Computed values

Q: What does r2SCAN+rVV10 give for stannite CdCu$_{2}$SiTe$_{4}$ [No. 121]?
A: The density is 5.85 g/cm³, the energy above competing phases is 8 meV/atom and the cohesive energy is 3.24 eV/atom.
When it is measured, the density is 5.8811 g/cm³ (tetragonal, calculated from X-ray cell).